Computed values

* Sr4LiHgPd8Sb6 (space group I-42m): PET-OMAD-S (machine-learned potential) formation energy per atom -0.8 eV per atom
* gadolinium yttrium scandium oxide GdYSc2O6 (space group Pmn21): HISS B_0 186 GPa
* Sn2Pt3S3Se7 (space group P3m1), neutral S-on-Se antisite (site 3 of 7), 45-atom cell, from the pure elements: mBEEF (remark: doubtful: it includes the strain energy of another functional's geometry) formation enthalpy -0.3 eV
* Nb8Ni intermetallic (space group I4/mmm), (110) surface, 20.3 Å film: HSE06 WF 4.7 eV
* IrPdSi2 (space group P21/m), (110) surface, 8.8 Å film: r²SCAN mean NN distance 2.356 Å, vertical distance between the film's topmost and bottommost nuclei 7.992 Å, min. internuclear distance 2.256 Å
* ThS2 (thorium(IV) sulfide) (space group Fm-3m), (110) surface, 11.7 Å film: PBEsol calculated E_g^dir 1.751 eV
* RbAuSeS2 (space group C2/c), (001) surface, 13.7 Å film: r2SCAN+D4 surface energy 0.2 J/m2
* rubidium selenide RbSe (space group P31m), Bi on the Se site (site 2 of 2), 1 in 18: PBEsol calculated energy gap between occupied and unoccupied states 0.000 eV
* TiIr3 intermetallic (space group P63/mmc), Nb on the Ti site, 1 in 6: r2SCAN+SOC near-Fermi-level density of states (DOS, window half-width ≈ 0.4 eV) 0.755 states/eV per atom
* Sr2Pd5P2 (space group P4/mmm), neutral Sr vacancy (12-fold site), 36-atom cell, from the pure elements: r2SCAN+D3(BJ)-ATM formation enthalpy 3.4 eV
* Nb2Co3Sn intermetallic, slab model of the (10-10) surface, about 9 Å thick (on the ordered crystal's own axes): PBEsol near-Fermi-level density of states (DOS, window half-width ≈ 0.2 eV) 1.302 states/eV per atom
* tin germanide SnGe13 (space group P1), As on the Ge site (site 12 of 13), 1 in 26: GFN1-xTB (tight binding) near-Fermi-level density of states (DOS, window half-width ≈ 0.4 eV) 0.192 states/eV per atom
* TiCoNi2Al2 intermetallic (space group Cmmm), (010) surface, 12.4 Å film: EAM (force field) surface energy 1.1 J/m2
* cesium cadmium arsenide CsCdAs (space group P4/nmm): r2SCAN+rVV10 orientationally averaged effective hole mass (harmonic average) 0.445 m_e
* TaSn2S4Se2, Te on the S site (next to 3 Sn) in a sheet, 1 in 12: HSE06 (remark: doubtful: it includes the strain energy of another functional's geometry) substitution energy 0.6 eV
* β-NaFeO2-type zinc germanium dinitride: PET-OMat-S+D3(BJ) (machine-learned potential) formation energy per atom -0.3 eV per atom
* PbGeI4 (space group C2/m), ultrathin sheet, 4 layers: TM electron affinity χ 3.8 eV
* Cd5S4Te (space group I-4m2): HSE06 calculated band-gap energy 1.3 eV; vs measured: CdS0.8Te0.2 (alloy, wurtzite, P63mc): optical gap = 2.0 eV (film, direct allowed transition, optical transmission)
* inverse Heusler Fe2CoSi, (110) surface, 7.8 Å film: r²SCAN magnetic moment per atom 1.5 μB/atom
* Ti5Se4 (space group I4/m): LAK (remark: doubtful: it includes the strain energy of another functional's geometry) formation energy per atom -1.0 eV per atom
* WSnS2Te2 (space group Cm), sheet, 1 layer: HSE06 near-Fermi-level density of states (DOS, window half-width ≈ 0.2 eV) 0.287 states/eV per atom
* lanthanum lead iodide La2PbI2 (space group R-3m), neutral I-on-Pb antisite, 35-atom cell: r2SCAN+D3(BJ) calculated largest energy gap near the Fermi level 0.554 eV, calculated energy gap between occupied and unoccupied states 0.000 eV
* Mo2ReSSe5 (space group Cm), ultrathin sheet, 1 layer: HSE06+D3(BJ) (remark: doubtful: it includes the strain energy of another functional's geometry) formation energy per atom -0.4 eV per atom
* LiBa2Sr2B3N6 (space group Fmmm): PET-OMAD-S (machine-learned potential) Voigt–Reuss–Hill shear modulus 42.06 GPa, Hill Young's modulus E_H 105.0 GPa, highest Γ-point phonon frequency of the simulation cell 1650 cm^-1, ν_H 0.249, longitudinal wave velocity of the polycrystalline aggregate 5.357 km/s, S-wave velocity of the polycrystalline material 3.099 km/s
* gamma-Sr2GeSe4, Bi on the Se site (3-fold site), 1 in 16: LDA calculated energy gap between occupied and unoccupied states 0.116 eV
* MoPtPdNi intermetallic (space group P4mm), (110) surface, 3.8 Å film: r2SCAN+rVV10 WF 4.9 eV
* magnesium mercury oxide MgHgO2 (space group R-3m), Cu on the Mg site, 1 in 13: r²SCAN total spin magnetic moment of the cell 1 μ_B, maximum spin magnetic moment on a single atom 0.696 μ_B
* hafnium titanium germanide Hf2TiGe2 (space group P4/mbm): PET-OMat-S (machine-learned potential) Voigt–Reuss–Hill shear modulus 75.79 GPa, Hill Young's modulus E_H 191.0 GPa, elastic stiffness c11 227.0 GPa, elastic stiffness c12 68.06 GPa, elastic stiffness c13 103.9 GPa, elastic stiffness c33 189.5 GPa
* HfNb6Mo2 intermetallic, slab model of the (001) surface, about 9 Å thick (on the ordered crystal's own axes), with Ti for the outermost Nb: HSE06 calculated band-gap energy 0.0 eV
* LaGaTeS (space group Pm): r²SCAN D_calc 5.769 g/cm³, mean NN distance 2.745 Å, length of lattice vector a 6.115 Å, unit-cell parameter b 4.335 Å, c-axis lattice parameter 7.999 Å, ∠(a, c) of the conventional cell 90.01 °
* GeS2 (germanium(IV) sulfide) (space group I-42d), Nb on the Ge site, 1 in 10: r2SCAN+rVV10 total spin magnetic moment of the cell 1 μ_B, maximum spin magnetic moment on a single atom 0.536 μ_B
* HfAgZn14 intermetallic (space group Amm2), neutral Zn vacancy (next to 1 Ag, 1 Hf and 12 Zn), 32-atom cell: PBEsol near-Fermi-level density of states (DOS, window half-width ≈ 0.4 eV) 0.316 states/eV per atom